optB88-vdW run on Zr2PdSi2 in Immm, at 6 GPa finished: density of states within about 0.2 eV of the Fermi energy = 0.653 states/eV per atom
AM05 run on NbCu7 in Fm-3m, on the lattice of NbCo7 finished: density of states within about 0.2 eV of the Fermi energy = 0.937 states/eV per atom